Simulation summary

MS0 predicts that CaIn₂O₄ (Fd-3m, cubic) has a volume per atom of 14.5 Å^3/atom.
PBEsol gives BaSn₂Te₃ (P-3m1, trigonal) a volume per atom of 34.7 Å^3/atom.
r²SCAN+D3(BJ) gives BiSbSeTe₂ (P2/m, monoclinic) a volume per atom of 32.0 Å^3/atom.
PET-MAD-S 1.6 (machine-learned potential) gives Mg₂AuInSe₄ (Cm, monoclinic) a volume per atom of 26.9 Å^3/atom.
SCAN+rVV10 gives TiGeO₄ (I-4m2, tetragonal) (-3% biaxial strain in the (001) plane) a volume per atom of 10.7 Å^3/atom.
PET-OMat-S (machine-learned potential) gives GeSi5N8 (F-43m) (-0.8% uniaxial strain along [111]) a volume per atom of 8.6 Å^3/atom.
vdW-DF-cx gives Ti₂CuAg₃ (P-6m2, hexagonal) (-1.5% biaxial strain in the (11-20) plane) a volume per atom of 15.4 Å^3/atom.
LDA gives Rb2SeBr4 (I4/mmm) a volume per atom of 34.5 Å^3/atom.